Calculated properties

| formula | symmetry | case | functional | result |
|---|---|---|---|---|
| SrCu7O12 | Im-3 | Fe substituting for Cu (4-fold site), 1 in 14 | r2SCAN | near-Fermi-level density of states (DOS, window half-width ≈ 0.4 eV) 0.393 states/eV per atom; electron spin polarization in an energy window around EF -0.24 %; net spin magnetic moment per cell 3.524 Bohr magnetons; largest local spin magnetic moment μ_spin 3.173 Bohr magnetons |
| Au3CaMg2 | P4/mmm | - | mBEEF | near-Fermi-level density of states (DOS, window half-width ≈ 0.4 eV) 0.355 states/eV per atom |
| BCaPdPt3 | P6/mmm | - | r2SCAN | near-Fermi-level density of states (DOS, window half-width ≈ 0.4 eV) 0.429 states/eV per atom |
| Pt2Pd5Al | Pbam | - | BLYP | near-Fermi-level density of states (DOS, window half-width ≈ 0.4 eV) 1.025 states/eV per atom |
| C3Hf4O | Cmmm | - | PBEsol | near-Fermi-level density of states (DOS, window half-width ≈ 0.4 eV) 0.228 states/eV per atom |
| BiInMg14 | P4/mmm | - | HSEsol | near-Fermi-level density of states (DOS, window half-width ≈ 0.4 eV) 0.364 states/eV per atom |
| HfNbSn2TaZr | C2 | - | r²SCAN+D3(BJ)-ATM | near-Fermi-level density of states (DOS, window half-width ≈ 0.4 eV) 0.510 states/eV per atom; E_mix (ref. HfZrNb2Sn2 and HfZrTa2Sn2, both I4mm) 0.231 meV per atom |
| Ti6PdIn | Pm-3 | neutral In vacancy, 32-atom cell | PBEsol | near-Fermi-level density of states (DOS, window half-width ≈ 0.4 eV) 1.380 states/eV per atom |